DFT results

Hf<sub>2</sub>IrPtCu<sub>2</sub>Al<sub>2</sub> [P-4m2] by DFT (LDA) (remark: doubtful: it includes the strain energy of another functional's geometry) => ΔH<sub>f</sub> -0.72 eV atom⁻¹
LaNiO2 [P4/mmm], at 10 GPa by LAK => magnetic moment 0.24 μB/atom
NiW [Pm-3m] by PBEsol+SOC => DOS within ~0.2 eV of E<sub>F</sub> 1.351 states/eV per atom
Lu<sub>3</sub>ScSb<sub>4</sub> [Pm-3m], +3% uniaxial strain along [111] by DFT (r2SCAN) => 589 nm reflectivity 41.10 %, refractive index n (λ = 589 nm) 3.656, refractive index n (λ = 193 nm) 1.486, extinction coefficient at 193 nm 1.941
In<sub>5</sub>C<sub>3</sub>P [P6<sub>3</sub>mc] by DFT-PBEsol => volume 18.4 Å³ per atom
LiSb<sub>3</sub>O<sub>4</sub>Br<sub>2</sub> [Amm2], on the lattice of LiSb3O4Cl2 by hybrid DFT (HSE06) => θ<sub>D</sub> from elastic constants 316.1 K
BaCuZn<sub>2</sub> [Cmcm], +0.75% uniaxial strain along [100] by DFT (r2SCAN) => DOS within ~0.2 eV of E<sub>F</sub> 0.470 states/eV per atom, strain-induced change in total energy 0.367 meV per atom, uniaxial normal stress (compression negative) 0.467 GPa
ordered In<sub>0.625</sub>Al<sub>0.375</sub>P<sub>0.5</sub>Sb<sub>0.5</sub> [R3m], +1.6% biaxial strain in the (0001) plane by HSEsol => volume 28.0 Å³ per atom
BaZnGa<sub>2</sub>In [I-4m2] by DFT (r2SCAN) => DOS within ~0.2 eV of E<sub>F</sub> 0.301 states/eV per atom
TiNbPd<sub>8</sub> [P4/m] by DFT (LDA) => DOS within ~0.2 eV of E<sub>F</sub> 0.923 states/eV per atom
ordered Cd<sub>0.4</sub>Hg<sub>0.6</sub>S<sub>0.6</sub>Se<sub>0.4</sub> [R-3m] by DFT-PBEsol => theoretical bandgap 0.00 eV
Ag<sub>2</sub>ZnSiSSe<sub>3</sub> [Cm] by WC => volume 22.7 Å³ per atom
Ir<sub>3</sub>Ni [R-3m] by RPA@PBEsol (remark: doubtful: it includes the strain energy of another functional's geometry) => ΔH<sub>f</sub> 0.02 eV atom⁻¹
MgCo<sub>2</sub>Pd<sub>9</sub> [I4/mmm] by DFT-PBEsol => volume 14.1 Å³ per atom
Hf<sub>2</sub>PtS<sub>2</sub>Se<sub>4</sub> [Cm], +2% uniaxial strain along [001], other dimensions held by evGW0@r2SCAN => theoretical E<sub>g</sub>^dir 1.898 eV
ordered In<sub>0.5</sub>Ga<sub>0.5</sub>P [P3m1] by DFT (r2SCAN) => volume 22.9 Å³ per atom